Formula  Space group  Case  Functional  Result
layered lithium cobaltate  R3̄m  -  r²SCAN+U  band center of the strongest IR absorption 559 cm-1; intensity of the strongest IR band 1350 km/mol; total IR intensity 2310 km/mol; wavenumber of the highest-lying longitudinal polar phonon 712 cm-1
Y₄Te₂SeS₄  C2/m  CB electrons  r²SCAN with spin–orbit coupling  thermopower S with 1e+18 carriers/cm³ at 600 K -699 uV/K; thermopower S with 1e+19 carriers/cm³ at 600 K -501 uV/K; thermopower S with 1e+20 carriers/cm³ at 600 K -305 uV/K; thermopower S with 1e+21 carriers/cm³ at 600 K -111 uV/K